{"compound": "MoRe3C2", "space_group": "P-6m2", "method": "G0W0 from r²SCAN", "G0W0 quasiparticle lifetime of electrons 2 eV above the Fermi level [fs]": 11.3, "electron λ_inel (2 eV, G₀W₀) [nm]": 7.1, "electron λ_inel (5 eV, G₀W₀) [nm]": 0.9, "quasihole lifetime at 2 eV from one-shot GW [fs]": 10.5, "inelastic mean free path (IMFP) of 2 eV holes from G₀W₀ [nm]": 3.0}
{"compound": "MoON", "space_group": "P-6m2", "method": "G0W0 from r²SCAN", "G0W0 quasiparticle lifetime of electrons 2 eV above the Fermi level [fs]": 4.6, "electron λ_inel (2 eV, G₀W₀) [nm]": 2.4, "electron λ_inel (5 eV, G₀W₀) [nm]": 1.0, "quasihole lifetime at 2 eV from one-shot GW [fs]": 12.2, "inelastic mean free path (IMFP) of 2 eV holes from G₀W₀ [nm]": 5.4}
{"compound": "BaSr4Ca", "space_group": "P-3m1", "system": "start: r²SCAN", "method": "G0W0 from r²SCAN", "G0W0 quasiparticle lifetime of electrons 2 eV above the Fermi level [fs]": 2.3, "electron λ_inel (2 eV, G₀W₀) [nm]": 0.9, "quasihole lifetime at 2 eV from one-shot GW [fs]": 1.3, "inelastic mean free path (IMFP) of 2 eV holes from G₀W₀ [nm]": 0.8, "electron λ_inel (5 eV, G₀W₀) [nm]": 0.2}
{"compound": "HfZr5Ni3", "space_group": "#69", "system": "start: r²SCAN", "method": "G0W0 from r²SCAN", "G0W0 quasiparticle lifetime of electrons 2 eV above the Fermi level [fs]": 3.9, "electron λ_inel (2 eV, G₀W₀) [nm]": 1.1, "quasihole lifetime at 2 eV from one-shot GW [fs]": 5.1, "inelastic mean free path (IMFP) of 2 eV holes from G₀W₀ [nm]": 0.9, "electron λ_inel (5 eV, G₀W₀) [nm]": 0.3}
{"compound": "HfGa2Al", "space_group": "P4/mmm", "method": "G0W0 from r²SCAN", "G0W0 quasiparticle lifetime of electrons 2 eV above the Fermi level [fs]": 9.1, "electron λ_inel (2 eV, G₀W₀) [nm]": 5.7, "electron λ_inel (5 eV, G₀W₀) [nm]": 1.5, "quasihole lifetime at 2 eV from one-shot GW [fs]": 13.8, "inelastic mean free path (IMFP) of 2 eV holes from G₀W₀ [nm]": 10.7}
{"compound": "Ag3CdIn4", "space_group": "#139", "system": "start: r²SCAN", "method": "G0W0 from r²SCAN", "G0W0 quasiparticle lifetime of electrons 2 eV above the Fermi level [fs]": 13.4, "electron λ_inel (2 eV, G₀W₀) [nm]": 18.8, "quasihole lifetime at 2 eV from one-shot GW [fs]": 12.4, "inelastic mean free path (IMFP) of 2 eV holes from G₀W₀ [nm]": 14.7, "electron λ_inel (5 eV, G₀W₀) [nm]": 4.6}
{"compound": "HfCuSi2", "space_group": "P4/nmm", "system": "start: r²SCAN", "method": "G0W0 from r²SCAN", "G0W0 quasiparticle lifetime of electrons 2 eV above the Fermi level [fs]": 14.4, "electron λ_inel (2 eV, G₀W₀) [nm]": 7.8, "quasihole lifetime at 2 eV from one-shot GW [fs]": 8.2, "inelastic mean free path (IMFP) of 2 eV holes from G₀W₀ [nm]": 4.1, "electron λ_inel (5 eV, G₀W₀) [nm]": 1.5}
{"compound": "Sc3V5N", "space_group": "#123", "system": "start: r²SCAN", "method": "G0W0 from r²SCAN", "G0W0 quasiparticle lifetime of electrons 2 eV above the Fermi level [fs]": 3.7, "electron λ_inel (2 eV, G₀W₀) [nm]": 0.5, "quasihole lifetime at 2 eV from one-shot GW [fs]": 3.7, "inelastic mean free path (IMFP) of 2 eV holes from G₀W₀ [nm]": 0.5, "electron λ_inel (5 eV, G₀W₀) [nm]": 0.3}
{"compound": "Pt2Te", "space_group": "#194", "method": "G0W0 from r²SCAN", "G0W0 quasiparticle lifetime of electrons 2 eV above the Fermi level [fs]": 9.9, "electron λ_inel (2 eV, G₀W₀) [nm]": 6.8, "electron λ_inel (5 eV, G₀W₀) [nm]": 2.6, "quasihole lifetime at 2 eV from one-shot GW [fs]": 8.9, "inelastic mean free path (IMFP) of 2 eV holes from G₀W₀ [nm]": 2.4}
{"compound": "Pd5SnGe2", "space_group": "#140", "system": "start: r²SCAN", "method": "G0W0 from r²SCAN", "G0W0 quasiparticle lifetime of electrons 2 eV above the Fermi level [fs]": 10.6, "electron λ_inel (2 eV, G₀W₀) [nm]": 5.1, "quasihole lifetime at 2 eV from one-shot GW [fs]": 10.5, "inelastic mean free path (IMFP) of 2 eV holes from G₀W₀ [nm]": 1.2, "electron λ_inel (5 eV, G₀W₀) [nm]": 1.7}
{"compound": "Li2In3Sn3", "space_group": "#166", "method": "G0W0 from r²SCAN", "G0W0 quasiparticle lifetime of electrons 2 eV above the Fermi level [fs]": 13.2, "electron λ_inel (2 eV, G₀W₀) [nm]": 6.5, "electron λ_inel (5 eV, G₀W₀) [nm]": 1.8, "quasihole lifetime at 2 eV from one-shot GW [fs]": 8.1, "inelastic mean free path (IMFP) of 2 eV holes from G₀W₀ [nm]": 3.7}
{"compound": "Rh2H", "space_group": "#166", "method": "G0W0 from r²SCAN", "G0W0 quasiparticle lifetime of electrons 2 eV above the Fermi level [fs]": 3.5, "electron λ_inel (2 eV, G₀W₀) [nm]": 3.5, "electron λ_inel (5 eV, G₀W₀) [nm]": 2.0, "quasihole lifetime at 2 eV from one-shot GW [fs]": 2.6, "inelastic mean free path (IMFP) of 2 eV holes from G₀W₀ [nm]": 1.1}
{"compound": "ordered Ga0.2Al0.8", "space_group": "#164", "method": "G0W0 from r²SCAN", "G0W0 quasiparticle lifetime of electrons 2 eV above the Fermi level [fs]": 13.9, "electron λ_inel (2 eV, G₀W₀) [nm]": 17.2, "electron λ_inel (5 eV, G₀W₀) [nm]": 3.7, "quasihole lifetime at 2 eV from one-shot GW [fs]": 10.9, "inelastic mean free path (IMFP) of 2 eV holes from G₀W₀ [nm]": 13.3}
{"compound": "Cu4CdSn", "space_group": "#216", "method": "G0W0 from r²SCAN", "G0W0 quasiparticle lifetime of electrons 2 eV above the Fermi level [fs]": 17.9, "electron λ_inel (2 eV, G₀W₀) [nm]": 18.7, "electron λ_inel (5 eV, G₀W₀) [nm]": 4.5, "quasihole lifetime at 2 eV from one-shot GW [fs]": 21.3, "inelastic mean free path (IMFP) of 2 eV holes from G₀W₀ [nm]": 4.4}
{"compound": "Cu2Si", "space_group": "#194", "method": "G0W0 from r²SCAN", "G0W0 quasiparticle lifetime of electrons 2 eV above the Fermi level [fs]": 10.0, "electron λ_inel (2 eV, G₀W₀) [nm]": 9.7, "electron λ_inel (5 eV, G₀W₀) [nm]": 3.0, "quasihole lifetime at 2 eV from one-shot GW [fs]": 15.8, "inelastic mean free path (IMFP) of 2 eV holes from G₀W₀ [nm]": 10.3}
{"compound": "Hf4CN3", "space_group": "#47", "system": "start: r²SCAN", "method": "G0W0 from r²SCAN", "G0W0 quasiparticle lifetime of electrons 2 eV above the Fermi level [fs]": 8.7, "electron λ_inel (2 eV, G₀W₀) [nm]": 7.8, "quasihole lifetime at 2 eV from one-shot GW [fs]": 9.4, "inelastic mean free path (IMFP) of 2 eV holes from G₀W₀ [nm]": 7.8, "electron λ_inel (5 eV, G₀W₀) [nm]": 1.3}
{"compound": "PtZn4", "space_group": "#87", "method": "G0W0 from r²SCAN", "G0W0 quasiparticle lifetime of electrons 2 eV above the Fermi level [fs]": 15.8, "electron λ_inel (2 eV, G₀W₀) [nm]": 16.3, "electron λ_inel (5 eV, G₀W₀) [nm]": 4.0, "quasihole lifetime at 2 eV from one-shot GW [fs]": 13.2, "inelastic mean free path (IMFP) of 2 eV holes from G₀W₀ [nm]": 9.3}
{"compound": "VCoAs", "space_group": "F-43m", "method": "G0W0 from r²SCAN", "G0W0 quasiparticle lifetime of electrons 2 eV above the Fermi level [fs]": 1.7, "electron λ_inel (2 eV, G₀W₀) [nm]": 0.6, "electron λ_inel (5 eV, G₀W₀) [nm]": 1.3, "quasihole lifetime at 2 eV from one-shot GW [fs]": 6.3, "inelastic mean free path (IMFP) of 2 eV holes from G₀W₀ [nm]": 1.4}
{"compound": "palladium monogermanide (PdGe)", "space_group": "#63", "method": "G0W0 from r²SCAN", "G0W0 quasiparticle lifetime of electrons 2 eV above the Fermi level [fs]": 14.1, "electron λ_inel (2 eV, G₀W₀) [nm]": 13.4, "electron λ_inel (5 eV, G₀W₀) [nm]": 1.8, "quasihole lifetime at 2 eV from one-shot GW [fs]": 12.7, "inelastic mean free path (IMFP) of 2 eV holes from G₀W₀ [nm]": 4.7}
{"compound": "MgBeSi", "space_group": "#194", "method": "G0W0 from r²SCAN", "G0W0 quasiparticle lifetime of electrons 2 eV above the Fermi level [fs]": 14.0, "electron λ_inel (2 eV, G₀W₀) [nm]": 13.4, "electron λ_inel (5 eV, G₀W₀) [nm]": 2.5, "quasihole lifetime at 2 eV from one-shot GW [fs]": 9.1, "inelastic mean free path (IMFP) of 2 eV holes from G₀W₀ [nm]": 7.9}
{"compound": "Ag3Hg", "space_group": "#221", "method": "G0W0 from r²SCAN", "G0W0 quasiparticle lifetime of electrons 2 eV above the Fermi level [fs]": 12.1, "electron λ_inel (2 eV, G₀W₀) [nm]": 17.1, "electron λ_inel (5 eV, G₀W₀) [nm]": 4.6, "quasihole lifetime at 2 eV from one-shot GW [fs]": 12.6, "inelastic mean free path (IMFP) of 2 eV holes from G₀W₀ [nm]": 13.6}
{"compound": "CaScHg2", "space_group": "#225", "method": "G0W0 from r²SCAN", "G0W0 quasiparticle lifetime of electrons 2 eV above the Fermi level [fs]": 2.6, "electron λ_inel (2 eV, G₀W₀) [nm]": 1.0, "electron λ_inel (5 eV, G₀W₀) [nm]": 0.2, "quasihole lifetime at 2 eV from one-shot GW [fs]": 2.4, "inelastic mean free path (IMFP) of 2 eV holes from G₀W₀ [nm]": 2.1}
{"compound": "HgBi2", "space_group": "P-3m1", "method": "G0W0 from r²SCAN", "G0W0 quasiparticle lifetime of electrons 2 eV above the Fermi level [fs]": 10.0, "electron λ_inel (2 eV, G₀W₀) [nm]": 14.2, "electron λ_inel (5 eV, G₀W₀) [nm]": 2.5, "quasihole lifetime at 2 eV from one-shot GW [fs]": 8.8, "inelastic mean free path (IMFP) of 2 eV holes from G₀W₀ [nm]": 7.4}
{"compound": "LiIrIn2", "space_group": "Fm-3m", "method": "G0W0 from r²SCAN", "G0W0 quasiparticle lifetime of electrons 2 eV above the Fermi level [fs]": 10.0, "electron λ_inel (2 eV, G₀W₀) [nm]": 8.3, "electron λ_inel (5 eV, G₀W₀) [nm]": 2.8, "quasihole lifetime at 2 eV from one-shot GW [fs]": 6.9, "inelastic mean free path (IMFP) of 2 eV holes from G₀W₀ [nm]": 1.8}
{"compound": "Tl2PbBi2", "space_group": "#107", "method": "G0W0 from r²SCAN", "G0W0 quasiparticle lifetime of electrons 2 eV above the Fermi level [fs]": 8.2, "electron λ_inel (2 eV, G₀W₀) [nm]": 8.0, "electron λ_inel (5 eV, G₀W₀) [nm]": 1.6, "quasihole lifetime at 2 eV from one-shot GW [fs]": 7.1, "inelastic mean free path (IMFP) of 2 eV holes from G₀W₀ [nm]": 6.0}
{"compound": "Ba6PdPt2", "space_group": "#164", "system": "start: r²SCAN", "method": "G0W0 from r²SCAN", "G0W0 quasiparticle lifetime of electrons 2 eV above the Fermi level [fs]": 3.1, "electron λ_inel (2 eV, G₀W₀) [nm]": 0.6, "quasihole lifetime at 2 eV from one-shot GW [fs]": 7.4, "inelastic mean free path (IMFP) of 2 eV holes from G₀W₀ [nm]": 1.6, "electron λ_inel (5 eV, G₀W₀) [nm]": 0.3}
{"compound": "germanium ditelluride (GeTe2)", "space_group": "#164", "method": "G0W0 from r²SCAN", "G0W0 quasiparticle lifetime of electrons 2 eV above the Fermi level [fs]": 12.9, "electron λ_inel (2 eV, G₀W₀) [nm]": 10.3, "electron λ_inel (5 eV, G₀W₀) [nm]": 2.3, "quasihole lifetime at 2 eV from one-shot GW [fs]": 4.2, "inelastic mean free path (IMFP) of 2 eV holes from G₀W₀ [nm]": 4.7}
{"compound": "Au2Bi3", "space_group": "#194", "method": "G0W0 from r²SCAN", "G0W0 quasiparticle lifetime of electrons 2 eV above the Fermi level [fs]": 12.6, "electron λ_inel (2 eV, G₀W₀) [nm]": 8.5, "electron λ_inel (5 eV, G₀W₀) [nm]": 2.2, "quasihole lifetime at 2 eV from one-shot GW [fs]": 9.5, "inelastic mean free path (IMFP) of 2 eV holes from G₀W₀ [nm]": 6.3}
{"compound": "SnSb4", "space_group": "R-3m", "method": "G0W0 from r²SCAN", "G0W0 quasiparticle lifetime of electrons 2 eV above the Fermi level [fs]": 9.7, "electron λ_inel (2 eV, G₀W₀) [nm]": 13.5, "electron λ_inel (5 eV, G₀W₀) [nm]": 2.9, "quasihole lifetime at 2 eV from one-shot GW [fs]": 8.5, "inelastic mean free path (IMFP) of 2 eV holes from G₀W₀ [nm]": 9.2}
{"compound": "Bi2Sb", "space_group": "Pmma", "system": "start: r²SCAN", "method": "G0W0 from r²SCAN", "G0W0 quasiparticle lifetime of electrons 2 eV above the Fermi level [fs]": 9.8, "electron λ_inel (2 eV, G₀W₀) [nm]": 14.6, "quasihole lifetime at 2 eV from one-shot GW [fs]": 9.9, "inelastic mean free path (IMFP) of 2 eV holes from G₀W₀ [nm]": 7.4, "electron λ_inel (5 eV, G₀W₀) [nm]": 2.2}
{"compound": "Pt2Sn5", "space_group": "#166", "method": "G0W0 from r²SCAN", "G0W0 quasiparticle lifetime of electrons 2 eV above the Fermi level [fs]": 12.5, "electron λ_inel (2 eV, G₀W₀) [nm]": 10.9, "electron λ_inel (5 eV, G₀W₀) [nm]": 2.7, "quasihole lifetime at 2 eV from one-shot GW [fs]": 12.4, "inelastic mean free path (IMFP) of 2 eV holes from G₀W₀ [nm]": 7.3}
{"compound": "Po2Te3", "space_group": "#166", "system": "start: r²SCAN", "method": "G0W0 from r²SCAN", "G0W0 quasiparticle lifetime of electrons 2 eV above the Fermi level [fs]": 5.3, "electron λ_inel (2 eV, G₀W₀) [nm]": 5.3, "quasihole lifetime at 2 eV from one-shot GW [fs]": 5.7, "inelastic mean free path (IMFP) of 2 eV holes from G₀W₀ [nm]": 8.6, "electron λ_inel (5 eV, G₀W₀) [nm]": 6.0}